Computed values

β-gallium monosulfide, at 300 K by r²SCAN+rVV10 → cubic anharmonic force as a percentage of the harmonic force at classical thermal displacements 16, 100 × τ_4ph⁻¹/τ_total⁻¹ for heat-carrying modes 11, coherence contribution to lattice thermal conductivity in percent 0.00